At the GGA-PBEsol level, the band of the bend of SiH bonded to three Si (8 modes per cell) at the reacting site before the step Si-H* + RuCp2 → Si-Ru(C5H5)* + CpH on H-terminated Si(100)-(2×1) (one H per dimer atom) (computational cell 1.2 nm² in area) (remark: not checked against measurements; rough, from few k-points) shows an IR band intensity per simulation cell (sum over both field directions parallel to the surface) of 2300 km/mol.
At the rev-vdW-DF2 level, the band of the Si-O stretch of OH bonded to Si (mixed with the motion of the slab's own bonds; 2 modes per cell) at the reacting site after the step O-H* + HfBr4 → O-HfBr3* + HBr on α-cristobalite SiO2(101) with a single-silanol density of 4.9 nm⁻² (computational cell 1.6 nm² in area) (remark: not checked against measurements; the product may have lower forms) shows an IR intensity per cell with the field normal to the surface of 26 km/mol.